Simulation summary

With r2SCAN on r2SCAN+rVV10 geometries, we obtain for a C atom (bonded to H, C and N, and to Ta of the surface; one of 2 alike) of intact adsorbed pyrrole on distorted cubic TaN(100) without adsorbates (adsorbate coverage of 0.65 per nm²) (remark: the thin slab distorts; the surface is metastable, as it has a lower form) a ground-state Bader charge of C of -0.04 e, a Bader charge of C with the core hole (hole charge included) of -0.83 e, an extra electrons in the adsorbate's Bader volumes with the core hole relative to the ground state (overestimate of charge transfer) of 0.60 and a full span of initial-state C 1s XPS shifts within the set of like atoms (highest − lowest) of 0.06 eV. Calculations on a C atom (in a molecule with no bond to the surface; bonded to H and 2 C; one of 2 alike) of intact adsorbed pyrrole on non-crystalline HfO2 carrying 6.7 OH per nm² of surface (adsorbate coverage of 0.84 per nm²) with r2SCAN on r2SCAN+rVV10 geometries (remark: one small patch, and a learned potential made the glass) yield a ground-state Bader charge of C of 0.05 e, a Bader charge of C with the core hole (hole charge included) of -1.23 e, an extra electrons in the adsorbate's Bader volumes with the core hole relative to the ground state (overestimate of charge transfer) of 0.11 and a full span of initial-state C 1s XPS shifts within the set of like atoms (highest − lowest) of 0.10 eV. Calculations on a C atom (in C6H17N3Zr; bonded to 3 H and N; one of 5 alike) of the adsorbed product of the step O-Zr(NMe2)3* + H → O-Zr(NMe2)2(NMeCH2)* + H2 (earlier: Zr(NMe2)4 binds at O-H and loses NMe2 as HNMe2) on α-cristobalite SiO2(101) with 4.9 Q³ silanols/nm² (adsorbate coverage of 0.61 per nm²) with r2SCAN on r2SCAN+rVV10 geometries (remark: the product may have lower forms) yield a ground-state Bader charge of C of 0.33 e, a Bader charge of C with the core hole (hole charge included) of -0.79 e, an extra electrons in the adsorbate's Bader volumes with the core hole relative to the ground state (overestimate of charge transfer) of 0.07 and a full span of initial-state C 1s XPS shifts within the set of like atoms (highest − lowest) of 0.34 eV. With r2SCAN on r2SCAN+rVV10 geometries, we obtain for a C atom (bonded to 2 H, C and Al, and to Ti of the surface) of intact adsorbed AlEt3 on bare anatase-phase TiO2 (101) substrate (adsorbate coverage of 0.86 per nm²) (remark: at best metastable, as a reacted form is lower) a ground-state Bader charge of C of -0.66 e, a Bader charge of C with the core hole (hole charge included) of -1.33 e and an extra electrons in the adsorbate's Bader volumes with the core hole relative to the ground state (overestimate of charge transfer) of 0.24.